Calculated properties

Calculations on Sr$_{4}$BiAsO in I4mm with r2SCAN+rVV10 yield a density of 5.23 g/cc, an energy above the convex hull of competing phases of -1 meV atom⁻¹ and a cohesive energy of 4.13 eV/atom.

Calculations on gamma-tungsten oxide (W$_{18}$O$_{49}$) with r2SCAN+U yield a density of 7.66 g/cc, an energy above the convex hull of competing phases of 8 meV atom⁻¹ and a density of states at the Fermi level of 0.09 per eV per atom. When it is measured, the density is 7.78 g/cm³ (γ, theoretical (X-ray) density).

With r2SCAN+rVV10, we obtain for K$_{2}$In$_{2}$Sb$_{3}$ in P2$_{1}$/c a density of 4.61 g/cc, an energy above the convex hull of competing phases of -44 meV atom⁻¹ and a cohesive energy of 2.70 eV/atom.

Calculations on MAX-phase Zr$_{2}$InN with DFT-LDA yield a density of 7.76 g/cc, an energy above the convex hull of competing phases of -28 meV atom⁻¹ and a density of states at the Fermi level of 0.39 per eV per atom. In the lab, it shows a density of 7.53 g/cm³ (hexagonal, X-ray density).

Calculations on indium(III) selenide in P1 (non-spin-polarized) with r2SCAN+rVV10 yield a density of 5.87 g/cc and a cohesive energy of 3.35 eV/atom. Measurements on In2Se3 (P63/mmc) find a density of 5.67 g/cm³. Measurements on In2Se3 (phase not stated) find a cohesive energy of 3.05 eV per atom (heats of formation).

Calculations on LaNbSi in P4/nmm with GGA-PBEsol yield a density of 6.48 g/cc, an energy above the convex hull of competing phases of 51 meV atom⁻¹ and a density of states at the Fermi level of 0.66 per eV per atom.

Calculations on scheelite-type barium tungstate in I4$_{1}$/a with r2SCAN+rVV10 yield a density of 6.44 g/cc, an energy above the convex hull of competing phases of -64 meV atom⁻¹ and a cohesive energy of 6.55 eV/atom. In the lab, it shows a density of 6.4 g/cm³ (tetragonal).

With r2SCAN meta-GGA, we obtain for Hf$_{2}$ZrGe$_{2}$ in P4/mbm a density of 10.40 g/cc, an energy above the convex hull of competing phases of 28 meV atom⁻¹, a cohesive energy of 6.05 eV/atom and a density of states at the Fermi level of 0.68 per eV per atom.

Calculations on BaZnBiAs in I4/mmm with r2SCAN meta-GGA yield a density of 7.05 g/cc, an energy above the convex hull of competing phases of 42 meV atom⁻¹, a cohesive energy of 2.95 eV/atom and a density of states at the Fermi level of 0.12 per eV per atom.

Calculations on MgCo7B16O32 in C2 with r2SCAN+U yield a density of 4.22 g/cc and an energy above the convex hull of competing phases of 48 meV atom⁻¹.

With r2SCAN+rVV10, we obtain for Ge$_{4}$Se$_{9}$ in Pca2$_{1}$ a density of 4.38 g/cc, an energy above the convex hull of competing phases of 6 meV atom⁻¹ and a cohesive energy of 3.39 eV/atom.

Calculations on Ge$_{2}$Se$_{3}$ in R-3m with r2SCAN+rVV10 yield a density of 5.73 g/cc, an energy above the convex hull of competing phases of 75 meV atom⁻¹, a cohesive energy of 3.44 eV/atom and a density of states at the Fermi level of 0.44 per eV per atom.

Calculations on LaAsO$_{3}$ in P2$_{1}$/m with r2SCAN meta-GGA yield a density of 6.13 g/cc, an energy above the convex hull of competing phases of -34 meV atom⁻¹ and a cohesive energy of 5.73 eV/atom.

Calculations on CaAl$_{2}$As$_{2}$O$_{7}$ in R32 with r2SCAN meta-GGA yield a density of 3.41 g/cc, an energy above the convex hull of competing phases of 16 meV atom⁻¹ and a cohesive energy of 5.39 eV/atom.

With GGA-PBEsol, we obtain for Ti$_{4}$Ni$_{2}$P$_{3}$ in Amm2 a density of 5.78 g/cc, an energy above the convex hull of competing phases of 12 meV atom⁻¹ and a density of states at the Fermi level of 0.58 per eV per atom.

With r2SCAN+U, we obtain for Sc$_{2}$V$_{3}$O$_{8}$ in P-1 a density of 4.34 g/cc and an energy above the convex hull of competing phases of 9 meV atom⁻¹.

Calculations on Mo$_{2}$Te$_{3}$Se in P2$_{1}$/m with r2SCAN+rVV10 yield a density of 7.37 g/cc, an energy above the convex hull of competing phases of 15 meV atom⁻¹ and a cohesive energy of 4.11 eV/atom.

With r2SCAN meta-GGA, we obtain for orthorhombic LaYO3 in Pnma a density of 6.00 g/cc, an energy above the convex hull of competing phases of 16 meV atom⁻¹ and a cohesive energy of 7.08 eV/atom.

With r2SCAN meta-GGA, we obtain for B20 rhodium silicide a density of 8.48 g/cc, an energy above the convex hull of competing phases of 39 meV atom⁻¹, a cohesive energy of 5.86 eV/atom and a density of states at the Fermi level of 0.12 per eV per atom. In experiments on it, the density is 8.513 g/cm³ (cubic).

With r2SCAN meta-GGA, we obtain for NdCd in Pm-3m a density of 7.52 g/cc, an energy above the convex hull of competing phases of -36 meV atom⁻¹ and a density of states at the Fermi level of 0.92 per eV per atom.

Calculations on Sr$_{24}$TaV$_{15}$O$_{64}$ in R3m with r2SCAN meta-GGA yield a density of 4.59 g/cc, an energy above the convex hull of competing phases of 8 meV atom⁻¹ and a cohesive energy of 6.04 eV/atom.

Calculations on Ca$_{4}$P$_{2}$O in I4/mmm with r2SCAN meta-GGA yield a density of 2.62 g/cc, an energy above the convex hull of competing phases of -34 meV atom⁻¹ and a cohesive energy of 4.48 eV/atom.

Calculations on Ti$_{4}$NiSi in P4/mcc with r2SCAN meta-GGA yield a density of 5.05 g/cc, an energy above the convex hull of competing phases of 32 meV atom⁻¹, a cohesive energy of 5.14 eV/atom and a density of states at the Fermi level of 0.80 per eV per atom.

With r2SCAN meta-GGA, we obtain for HfFe4Al8 in I4/mmm a density of 5.64 g/cc, an energy above the convex hull of competing phases of -38 meV atom⁻¹, a cohesive energy of 4.49 eV/atom and a density of states at the Fermi level of 0.41 per eV per atom.